crystal	space group	case	method	result
Sc5O6(131)	C2/m	-	r2SCAN	work function Φ 2.2 eV
BeZnSi2P4	I-4	N at an interstitial site	r2SCAN, against HSE06's band edges	E_C − E_D 1.06 eV; acceptor transition level relative to the valence band maximum 1.17 eV; energy separation between the deepest defect level and the nearest band edge 0.91 eV
Ti5NbIr6	Immm	-	r2SCAN	volume 15 Å^3/atom
AgMg2AlTe4	I-42m	F at an interstitial site	the study of a defect (r2SCAN+rVV10, against HSE06's band edges)	defect formation energy E_f (E_F at midgap, most favorable chemical potentials) 0.88 eV; interstitial formation energy at mid-gap (elemental reference) -3.94 eV